1. Na2ZnGe2Se6 in Fmmm, no. 69, phosphorus on the selenium site (P_{Se}) (2-fold site), 1 in every 24 substituted: HSE06 calculated largest energy gap near the Fermi level 1.175 eV, calculated gap between the highest occupied and lowest unoccupied levels 1.175 eV, total magnetic moment per cell 1 μB, highest spin magnetic moment among all atomic sites 0.467 μB [expt.: undoped Na2ZnGe2Se6 (tetragonal): band gap = 2.36 eV]
2. double perovskite Ca2CoTeO6, neutral oxygen vacancy (V_{O}) (site 1 of 3), supercell of 40 atoms: r²SCAN calculated largest energy gap near the Fermi level 1.064 eV, calculated gap between the highest occupied and lowest unoccupied levels 1.064 eV
3. La4Zr3O12 in R-3, no. 148: HSE06 calculated largest energy gap near the Fermi level 5.549 eV, calculated gap between the highest occupied and lowest unoccupied levels 5.549 eV
4. Hf3SnO8 in P2, no. 3, bismuth on the hafnium site (Bi_{Hf}) (site 1 of 3), 1 in every 6 substituted: r²SCANh calculated largest energy gap near the Fermi level 2.496 eV, calculated gap between the highest occupied and lowest unoccupied levels 0.749 eV, total magnetic moment per cell 1 μB, highest spin magnetic moment among all atomic sites 0.165 μB
5. Na4AuCoO5 in Cmcm, no. 63, neutral gold vacancy (V_{Au}), supercell of 44 atoms: HSE06 (remark: doubtful) calculated largest energy gap near the Fermi level 0.908 eV
6. Cs2PdF4 in P4/mmm, no. 123, barium on the cesium site (Ba_{Cs}), 1 in every 8 substituted: revPBE0 (remark: doubtful) calculated largest energy gap near the Fermi level 2.873 eV
7. MgLa2GeO6 in R-3, no. 148, tantalum on the magnesium site (Ta_{Mg}), 1 in every 4 substituted: PBEsol calculated largest energy gap near the Fermi level 3.227 eV, calculated gap between the highest occupied and lowest unoccupied levels 0.315 eV
8. LiNbO3-type magnesium titanium trioxide in R3c, no. 161, manganese on the titanium site (Mn_{Ti}), 25% Mn substitution: TASK calculated largest energy gap near the Fermi level 2.284 eV, calculated gap between the highest occupied and lowest unoccupied levels 2.284 eV [expt.: undoped MgTiO3 (geikielite, R-3): band gap = 3.7 eV]
9. MgCd5Se2Te4 in P3m1, no. 156, neutral cadmium vacancy (V_{Cd}) (site 5 of 5), supercell of 36 atoms: HSE06 (remark: doubtful: the moment doesn't fit the electron count, so bands are partly filled on this k-mesh) calculated largest energy gap near the Fermi level 1.374 eV, calculated gap between the highest occupied and lowest unoccupied levels 0.000 eV, total magnetic moment per cell 0.990 μB, highest spin magnetic moment among all atomic sites 0.423 μB
10. breyite (CaSiO3) in P-1, S substituting for O (site 1 of 9), 1 in 36: r²SCAN calculated largest energy gap near the Fermi level 4.827 eV, calculated gap between the highest occupied and lowest unoccupied levels 4.827 eV
11. Mg2Cd2Se3Te in Cm, neutral Cd vacancy (next to 2 Se and 2 Te), 32-atom cell: GW (G₀W₀@PBE) calculated largest energy gap near the Fermi level 1.927 eV, calculated gap between the highest occupied and lowest unoccupied levels 1.927 eV
12. chalcopyrite copper indium selenide in I-42d, no. 122: revPBE0 calculated largest energy gap near the Fermi level 1.398 eV, calculated gap between the highest occupied and lowest unoccupied levels 1.398 eV [expt.: band gap = 0.98 eV (chalcopyrite)]